DFT results

| compound | space group | case | theory | remark | result |
|---|---|---|---|---|---|
| Sn₂SbO₆ | P4₂/mnm, #136 | (210)-oriented surface | r2SCAN | - | surface energy σ 0.82 J/m² |
| BaAuF | P4/nmm, #129 | (102)-oriented surface | r2SCAN | perhaps lowered by a distortion | surface energy σ 0.46 J/m² |
| Cs2RbGaOS2 | P21/c | temperature: 300 | Boltzmann equation in the hybrid HSE06 | - | HSE06 mean relative line width of the phonon modes at 300 K from the Peierls-Boltzmann equation 8.45 % |
| Sc2GeS5 | P-1 | - | a learned potential, quasi-harmonic to first order, on a structure that the potential relaxed and DFT didn't | - | average linear thermal expansion coefficient at 300 K (machine-learning potential) 8.4 ppm/°C; MLIP-predicted mean CLTE, 300 K to 1000 K 9.2 ppm/°C; average Grüneisen parameter at 300 K from a machine-learning potential 0.92; constant-volume temperature derivative of pressure at 300 K from a machine-learned force field 1.58 MPa/K |
| Ba₃Hf₃Si₂O₁₃ | P6̄2m, #189 | - | r2SCAN | - | enthalpy of formation -3.47 eV/atom |
| Ba₂ThTe₄ | Pbam, #55 | - | HSE06 | - | calculated minimum direct band gap 1.96 eV |
| DyTiO2N | Pna21 | - | MS2 | - | cell volume per atom 11.3 Å³ per atom |
| Si2OS3 | P-31m | - | HSE06+D3 | - | calculated minimum direct band gap 4.93 eV; ρ 2.30 g/cm^3; energy relative to competing phases 54 meV/atom |
| NaGaSnP₂ | P6₃mc, #186 | temperature: 300 | Boltzmann equation in PET-MAD, on a structure that the potential relaxed and DFT didn't | - | relative coherence contribution to the lattice thermal conductivity at 300 K (BTE, machine-learned potential) 1.24 %; 4ph share of the total scattering rate of heat-carrying phonons at 300 K (phonon BTE with an ML potential) 12.3 %; MFP below which phonons contribute 50% of κ_lat at 300 K (ML potential, BTE) 32.8 nm; aa component of the lattice thermal conductivity tensor at 300 K (phonon Boltzmann equation, ML interatomic potential) 8.15 W m⁻¹ K⁻¹; b-axis lattice thermal conductivity at 300 K (machine-learned interatomic potential, phonon BTE) 8.15 W m⁻¹ K⁻¹; κ_L,c(300 K) from MLIP + phonon BTE 1.53 W m⁻¹ K⁻¹ |
| LuHfAu₄ | P4/mmm, #123 | - | r2SCAN | - | enthalpy of formation -0.77 eV/atom |
| VBO4 | C2221 | - | harmonic phonons in HSE06 (as a correction to r²SCAN's) | relaxed again to a volume 8% larger than its try's | ω_max(Γ) (HSE06, no LO-TO splitting) 1186 cm-1; HSE06 imaginary soft-mode frequency (most negative value, 0 if none) -51 cm-1; lowest ω_opt(Γ) from HSE06 (< 0 if imaginary) -51 cm-1; minimum phonon frequency over cell-doubling q-points from HSE06 (negative values denote imaginary frequencies) -18 cm-1; HSE06 maximum phonon frequency ω_max 1190 cm-1 |
| GaP3N6 | P1 | - | r2SCAN | - | Debye-averaged speed of sound 5.93 km s⁻¹; maximum speed of sound in any direction 10.19 km s⁻¹; slowest speed of sound in any crystal direction 4.27 km s⁻¹; Z_ac (polycrystalline) 32.8 MRayl; Cahill–Watson–Pohl κ_L,min at T = 300 K 1.54 W m⁻¹ K⁻¹ |
| PbPtSe3 | P21/m | - | r²SCAN+rVV10 | - | ρ 8.74 g/cm^3; energy relative to competing phases 165 meV/atom; atomisation energy per atom 3.83 eV/atom; DOS at E_F 0.16 per eV per atom |
| Zr₄O₅N₂ | Cc, #9 | temperature: 300 | Boltzmann equation in r²SCAN | - | isotropic average of the lattice thermal conductivity at 300 K at the r2SCAN level 4.11 W m⁻¹ K⁻¹; r2SCAN BTE phonon thermal conductivity κ_ph in the direction of poorest heat conduction at 300 K 3.75 W m⁻¹ K⁻¹; lattice thermal conductivity anisotropy ratio κ_max/κ_min at 300 K (BTE, r2SCAN) 1.26; mean relative phonon linewidth at 300 K (r2SCAN) 2.8 %; off-diagonal fraction κ_OD/κ_L at 300 K (BTE, r2SCAN) 24.15 % |
| Pb₂YRuO₆ | C2/m, #12 | - | r2SCAN | - | largest site-resolved magnetic moment 1.49 μ_B; volume magnetization μ_0M 0.00 T; energy change from FM to the most stable non-FM ordering -67 meV per magnetic atom |
| PtIn₂Se₄ | I4/m, #87 | - | r²SCAN+rVV10 | - | ρ 6.76 g/cm^3; energy relative to competing phases 30 meV/atom; atomisation energy per atom 3.74 eV/atom |